DFT results

With PET-OMat-S (machine-learned potential), we obtain for Pd2AuZn3 in P4/mmm a K0 of 126 GPa.
Calculations on nitrogen incorporated on the selenium sublattice in In2Ni3Se2 shandite (1 in 8) with PBEsol yield a DOS near EF (about ±0.4 eV) of 0.485 states/eV per atom.
With r2SCAN, we obtain for neutral hydrogen at an interstitial site in Sn2AuSb in R-3m, rhombohedral (28-atom cell) a DOS near EF (about ±0.4 eV) of 0.396 states/eV per atom.
With LDA, we obtain for Bi2In9Y6La3Te16 in P1, triclinic (close pair) (remark: doubtful: it includes the strain energy of another functional's geometry) a pair binding energy (negative = bound) of 0.237 eV.